Computed values

r²SCAN+rVV10 gives the reaction O-H* + Ta(NMe2)5 → O-Ta(NMe2)4* + HNMe2 (Ta(NMe2)5 = pentakis(dimethylamido)tantalum) on disordered RuO2 layer on Ru(0001), with 3.8 OH per nm² (a model of ruthenium's native oxide) (1.57 nm² cell) (remark: a structure isn't fully relaxed; one patch of a glass that a learned potential made) an atoms-in-molecules (AIM) charge of the reacting H atom at the transition state of 0.57 e, an atoms-in-molecules (AIM) charge of the reacting Ta atom at the transition state of 2.73 e and an atoms-in-molecules (AIM) charge of the reacting N atom at the transition state of -1.21 e.

r²SCAN+rVV10 gives the reaction O-H* + Hf(NEtMe)4 → O-Hf(NEtMe)3* + HNEtMe (Hf(NEtMe)4 = tetrakis(ethylmethylamido)hafnium) on 4H-SiC(0001) with each outermost Si atom capped by a single OH (lateral cell area: 1.80 nm²) (remark: on the hexagonally stacked one of this polytype's two terraces) an atoms-in-molecules (AIM) charge of the reacting H atom at the transition state of 0.59 e, an atoms-in-molecules (AIM) charge of the reacting Hf atom at the transition state of 2.39 e and an atoms-in-molecules (AIM) charge of the reacting N atom at the transition state of -1.24 e.

r²SCAN+rVV10 predicts that the reaction C6H15O3Si* → C6H14O3Si + H* at a full inhibitor layer of trimethoxy(propyl)silane (bound by Si(nPr)(OMe)3 → SiC6H15O3* + ½ H2; 1.9 per nm²) on bare Ru(0001) surface (lateral cell area: 1.57 nm²) has an atoms-in-molecules (AIM) charge of the reacting H atom at the transition state of -0.06 e.

r²SCAN+rVV10 gives the reaction O-H* + RuO4 → O-RuO3(OH)* on amorphous InGaZnO₄ surface bearing 6.9 OH groups per nm² (lateral cell area: 1.16 nm²) (remark: one patch of a glass that a learned potential made; the slab has a lower form) an atoms-in-molecules (AIM) charge of the reacting H atom at the transition state of 0.63 e and an atoms-in-molecules (AIM) charge of the reacting Ru atom at the transition state of 2.38 e.

r²SCAN+rVV10 predicts that the reaction O-H* + ZnEt2 → O-ZnEt* + C2H6 (ZnEt2 = diethylzinc) at a full inhibitor layer of aniline (bound by aniline + OH* → C6H6N* + H2O; 4.5 per nm²) on amorphous Al₂O₃ surface bearing 7.2 OH groups per nm² (lateral cell area: 1.11 nm²) (remark: one patch of a glass that a learned potential made; the slab has a lower form) has an atoms-in-molecules (AIM) charge of the reacting H atom at the transition state of 0.42 e, an atoms-in-molecules (AIM) charge of the reacting Zn atom at the transition state of 0.90 e and an atoms-in-molecules (AIM) charge of the reacting C atom at the transition state of -0.43 e.